Relaxed structures from a DFT study of P on Si's site next to P on Si's site in SiO2 (P3221)

They can include metastable forms and reference structures, such as a clean host or a free molecule. Learned potentials proposed many of the starting structures, and made any amorphous part.

A periodic cell (O96P2Si46, charge -2), relaxed in HSE06:
144
Lattice="-12.2981 4.2602 0 -2.4596 -12.7805 0 7.3788 4.2602 10.8321" pbc="T T T"
Si -8.634 -6.3 0.015
Si -5.96 -10.474 0.12
P -13.523 -7.418 0.349
O -9.59 -1.804 0.586
O -4.634 -1.775 0.648
O -12.094 2.294 0.567
O -6.913 2.427 0.563
O -7.222 -6.037 0.745
O -2.225 -5.996 0.662
O -4.521 -10.163 0.767
O -10.464 4.001 0.894
O -12.415 -6.408 1.039
O -12.042 -2.607 1.041
O -9.408 1.814 1.039
O -9.737 -6.769 1.074
O -4.703 -6.726 1.092
O -2.234 -2.652 1.086
O -7.111 -2.413 1.116
O -4.498 1.775 1.277
Si -10.844 2.379 1.622
Si -1.145 -6.495 1.748
Si -6.112 -6.499 1.82
Si -8.572 -2.214 1.757
Si -3.602 -2.24 1.793
Si -6.001 1.998 1.814
P -3.398 -10.495 1.884
Si -11.101 -6.61 1.928
O -11.289 0.851 2.346
O -9.019 -3.602 2.433
O -6.579 -7.865 2.532
O -6.555 0.633 2.463
O -1.623 0.928 2.485
O -1.691 -7.773 2.557
O -4.177 -3.522 2.566
O -0.867 -5.28 2.775
O -3.374 -1.027 2.823
O -11.186 -7.922 2.86
O -10.945 -5.319 2.896
O -8.51 -1.068 2.887
O -6.001 3.147 2.949
O -3.835 -9.397 3.039
O -6.001 -5.357 2.958
O 1.505 -1.168 3.124
Si 0.074 -4.114 3.405
Si -2.69 -8.399 3.638
Si -9.981 -4.232 3.564
Si -7.575 0.049 3.57
Si -2.502 0.11 3.554
Si -7.527 -8.528 3.654
Si -5.141 -4.196 3.657
Si -9.896 4.238 3.777
O -0.949 -3.069 4.123
O -10.878 -3.079 4.228
O -8.485 1.216 4.192
O 1.431 1.184 4.244
O -8.448 -7.4 4.334
O -3.524 -7.206 4.308
O -6.144 -3.1 4.274
O -3.538 1.088 4.3
O 0.92 -4.803 4.628
O -1.518 -0.558 4.647
O -9.049 -4.887 4.709
O -1.798 -9.142 4.763
O -6.704 -0.6 4.762
O -4.174 3.582 4.813
O -4.232 -4.78 4.852
O -9.122 3.633 5.064
Si 1.331 -6.176 5.343
Si -1.069 -1.974 5.285
Si -8.555 -6.23 5.435
Si -6.163 -1.96 5.424
Si 1.276 2.294 5.387
Si -3.654 -6.138 5.489
Si -8.559 2.187 5.48
Si -3.639 2.206 5.451
O -4.666 -1.71 5.962
O -7.121 -5.966 6.12
O 0.318 -1.792 6.083
O -9.556 -1.742 6.095
O -7.083 2.347 6.084
O -2.186 2.478 6.091
O 2.704 2.6 6.068
O -2.232 -5.857 6.181
O -2.182 -2.451 6.349
O 0.243 -6.651 6.44
O 0.295 1.713 6.526
O -4.662 -6.758 6.579
O 2.743 -2.681 6.589
O -7.108 -2.438 6.628
O -4.626 1.666 6.599
O -7.137 6.115 6.583
Si -3.61 -2.258 7.052
Si -1.152 -6.474 7.206
Si 1.318 -2.313 7.234
Si -1.143 1.947 7.196
Si 3.709 2.105 7.229
Si -6.1 -6.505 7.252
Si -8.559 -2.185 7.295
Si -6.091 1.855 7.263
O -4.086 -3.695 7.594
O -1.661 -7.909 7.748
O -1.638 0.556 7.822
O 3.251 -7.865 7.905
O 0.758 -3.651 7.925
O -6.581 0.512 7.948
O 3.215 0.728 7.892
O -4.174 4.885 7.852
O -3.495 -1.207 8.267
O 1.44 -1.149 8.344
O -6.018 3.06 8.331
O -5.922 -5.405 8.41
O 3.769 -5.348 8.444
O -1.009 3.05 8.357
O 3.764 3.25 8.362
O -0.978 -5.495 8.471
Si -4.819 -4.315 8.894
Si -0.067 4.211 8.944
Si -2.613 -0.059 8.953
Si 2.317 0.013 9.023
Si -5.115 4.208 8.979
Si 2.32 -8.487 9.061
Si -0.111 -4.301 9.111
Si -7.524 -0.022 9.218
O 3.765 -2.992 9.539
O -3.527 1.11 9.564
O -6.113 5.313 9.574
O -1.089 -3.182 9.722
O -5.536 -3.113 9.656
O 1.32 1.095 9.681
O -1.008 5.275 9.653
O 1.478 -7.325 9.786
O -3.697 -4.999 9.814
O -1.706 -0.67 10.137
O -4.174 3.584 10.124
O 0.928 3.628 10.066
O 3.236 -0.556 10.21
O 5.64 3.531 10.175
O 0.835 -4.859 10.292
O -6.791 -0.5 10.477
Si -0.995 6.483 10.728
Si 3.733 -1.992 10.783
Si 6.157 2.127 10.778
Si -3.656 2.197 10.751
Si 1.313 2.255 10.798
